First-principles data

## ordered SnSe0.25S0.75 [Pm], -3.6% biaxial strain in the (010) plane
HSE06 hybrid DFT results
longest Se–neighbour distance in the first coordination sphere: 3.219 Å

## RuNi2Al3 [P-3m1]
rev-vdW-DF2 results
near-Fermi-level density of states (DOS, window half-width ≈ 0.2 eV): 0.508 states/eV per atom